{"compound": "β-Si3N4(0001) with 6.0 OH and 6.0 NH per nm²", "system": "etch step (*N)2(*NH)Si(OH) + HF(g) + NH3(g) → (*N)(*NH)SiF(OH) + *NH + NH3(g) (HF breaking the Si-N back bond (to *N), with NH3 as the proton's relay), 1.50 nm² cell", "method": "HSE06-D3(BJ)//r2SCAN+rVV10 with a ωB97M-V cluster correction", "remark": "not checked against measurements; a better way to the gas may need less; the surface is metastable, as it has a lower form", "desorption energy E_des of the volatile product [eV]": 0.32}
{"compound": "otherwise bare Ge(001)-2×1 with one Ga atom paired with the first atom in its dimer", "system": "reaction H* + H* → H2(g) (recombinative desorption) at neighbouring atoms of two dimers in one row (Ge-H and Ge-H), periodic surface cell, 2.56 nm²", "method": "HSE06-D3(BJ)//r2SCAN+rVV10", "remark": "not checked against measurements; includes a rearrangement after desorption", "energy of desorption of the gaseous product [eV]": -0.12}
{"compound": "α-cristobalite SiO₂(101) at a hydroxyl coverage of 4.9 nm⁻² (one OH per silanol Si)", "system": "reaction O-AlEt2* + H2O2 → O-AlEt(OOH)* + C2H6 (co-reactant's ligand exchange; following O-H* + AlEt3 → O-AlEt2* + C2H6; the grafted Al is bonded to one O and one OH of the surface), slab area 1.63 nm² per cell", "method": "HSE06-D3(BJ)//r2SCAN+rVV10", "remark": "not checked against measurements; includes a rearrangement after desorption", "volatile by-product desorption energy [eV]": -0.06}
{"compound": "(100) surface of LiF", "system": "ligand transfer F* + Htfac → tfac* + HF (tfac = trifluoroacetylacetonate), which hands tfac to a top Li atom (originally bonded to 5 F), 1.18 nm^2 surface supercell", "method": "RPBE//r2SCAN+rVV10", "remark": "not checked against measurements; includes a rearrangement after desorption; the ligand ends on another atom", "ΔE_des of the gaseous product [eV]": -0.50}
{"compound": "diamond(111) with one H on each top C atom", "system": "etch step (*C)2CH2 → the surface without it + CH2(g) (CH2 leaving; once the site has reacted with 1 H2), supercell cross-section 0.88 nm²", "method": "r2SCAN+rVV10", "remark": "this method missed its lab check on desorption; the path was followed in a higher electronic state", "desorption energy E_des of the volatile product [eV]": 0.18}
{"compound": "dimerized Si(100)-(2×1), θ(H) = 1 ML, one H on every dimer atom", "system": "reaction Si-H* + Mn(EtCp)2 → Si-Mn(EtCp)* + EtCpH (ligand exchange on a hydrogen-ended surface), periodic surface cell, 1.18 nm²", "method": "RPBE//r2SCAN+rVV10", "remark": "not checked against measurements; the path was followed in a higher electronic state", "energy of desorption of the gaseous product [eV]": -0.21}
{"compound": "hydroxylated monoclinic ZrO2(-111), with 2.3 terminal OH, 2.3 bridging OH and 2.3 H2O per nm²", "system": "reaction O-H* + Zr(NMe2)4 → O-Zr(NMe2)3* + HNMe2 (first ligand exchange), 1.33 nm² cell", "method": "HSE06-D3(BJ)//r2SCAN+rVV10", "remark": "not checked against measurements; includes a rearrangement after desorption; other bonds change too", "energy of desorption of the gaseous product [eV]": -0.28}
{"compound": "NiAl(110) with 4.3 Br per nm² on its terrace", "system": "etch step *NiBr + *Br → NiBr2(g) (the Ni is an adatom, and takes Br from the terrace), 0.92 nm² cell", "method": "r2SCAN+rVV10", "remark": "not checked against measurements; a structure isn't fully relaxed; the open-shell product is less sure", "ΔE_des of the gaseous product [eV]": 2.74}
{"compound": "clean MgO(100) surface", "system": "etch step *Mg + *OH + HCl(g) → *Mg-Cl + H2O(g) (HCl turning OH into H2O; once the site has reacted with 1 HCl), supercell cross-section 1.41 nm²", "method": "RPBE//r2SCAN+rVV10", "remark": "not checked against measurements; includes a rearrangement after desorption; the product is barely a minimum", "desorption energy E_des of the volatile product [eV]": -0.17}
{"compound": "InN(0001) with H background coverage around the reaction site", "system": "reaction NH3(g) + C2H5* → NH2* + C2H6(g) (exchange with a surface group; the molecule's H atom bonds to the surface group's C atom, and the rest of the molecule stays on the surface) at a surface In atom, 3/4 ML H, with an H-terminated In neighbour, 1.30 nm² supercell", "method": "ωB97M-V//r2SCAN+rVV10", "remark": "not checked against measurements; includes a rearrangement after desorption", "energy of desorption of the gaseous product [eV]": -0.07}
{"compound": "Ru(10-10) with a terrace F density of 1.1 per nm²", "system": "etch step *RuO3 + *F → RuO3F(g) (the Ru is an adatom, and takes F from the terrace), 0.92 nm^2 surface supercell", "method": "rev-vdW-DF2//r2SCAN+rVV10", "remark": "not checked against measurements; its electronic state is in doubt; r2SCAN+rVV10's magnetism here may be an artefact; the open-shell product is less sure", "ΔE_des of the gaseous product [eV]": 7.12}
{"compound": "Cl-terminated Ge(001)-(2×1)", "system": "reaction P(SiH3)3(g) + Cl* → P(SiH3)2* + SiH3Cl(g) (exchange with a surface group; the two bonds swap partners) at a surface Ge atom, periodic surface cell, 2.56 nm²", "method": "ωB97M-V//r2SCAN+rVV10 with a CCSD(T) cluster correction", "remark": "not checked against measurements; includes a rearrangement after desorption", "energy of desorption of the gaseous product [eV]": -0.02}
{"compound": "hydroxylated β-Ga2O3(010), with 5.8 terminal OH and 5.8 bridging OH per nm²", "system": "etch step *Ga + *OH + HI(g) → *Ga-I + H2O(g) (HI turning OH into H2O), 1.37 nm² cell", "method": "RPBE//r2SCAN+rVV10", "remark": "not checked against measurements; a better way to the gas may need less", "desorption energy E_des of the volatile product [eV]": 0.57}
{"compound": "Ta(110) with a terrace F density of 0.8 per nm²", "system": "etch step *TaOF + *F → TaOF2(g) (the Ta is an adatom, and takes F from the terrace), 1.23 nm^2 surface supercell", "method": "RPBE//r2SCAN+rVV10", "remark": "not checked against measurements; its electronic state is in doubt; the open-shell product is less sure; the product is barely a minimum", "ΔE_des of the gaseous product [eV]": 2.66}
{"compound": "amorphous InGaZnO₄ surface bearing 6.9 OH per square nanometre", "system": "etch step *Zn + *OH + HF(g) → *Zn-F + H2O(g) (HF turning OH into H2O, with its F going to Zn), 1.16 nm^2 surface supercell", "method": "ωB97M-V//r2SCAN+rVV10", "remark": "not checked against measurements; a better way to the gas may need less; one patch of a glass that a learned potential made; the surface is metastable, as it has a lower form", "ΔE_des of the gaseous product [eV]": 1.50}
{"compound": "hydroxyl-covered (0001) face of hexagonal La₂O₃ with an areal density of 10.0 OH nm⁻²", "system": "reaction O-H* + O-AlMeCl* → (O)2AlCl* + CH4 (later ligand exchange; following O-H* + AlMe2Cl → O-AlMeCl* + CH4; the grafted Al is bonded to one O and one OH of the surface), periodic surface cell, 1.20 nm²", "method": "r2SCAN+rVV10", "remark": "not checked against measurements; includes a rearrangement after desorption", "energy of desorption of the gaseous product [eV]": -0.44}
{"compound": "GaN(0001) with a mixed termination of 75% Ga–OH and 25% Ga–H₂O", "system": "etch step *Ga + *OH + HBr(g) → *Ga-Br + H2O(g) (HBr turning OH into H2O), 1.05 nm^2 surface supercell", "method": "HSE06-D3(BJ)//r2SCAN+rVV10", "remark": "not checked against measurements; a better way to the gas may need less; other bonds change too; the polar slab has an unscreened field; the surface is metastable, as it has a lower form", "ΔE_des of the gaseous product [eV]": 0.12}
{"compound": "hydroxylated monoclinic-phase HfO₂ (-111), OH site density 2.3 per nm² terminal plus 2.3 per nm² bridging", "system": "reaction O-H* + Mn(EtCp)2 → O-Mn(EtCp)* + EtCpH (first ligand exchange), periodic surface cell, 1.31 nm²", "method": "r2SCAN+rVV10", "remark": "not checked against measurements", "energy of desorption of the gaseous product [eV]": 0.54}